Simulation summary

Ag3 Br3 I1 Na1 (space group P4/mmm, no. 123) was studied in vdW-DF-cx (remark: doubtful: the cell and its end members may not have kept one structure), where its energy of mixing from Na4Br3I and Ag4Br3I in the Pm-3m structure equals 15.22 meV/atom.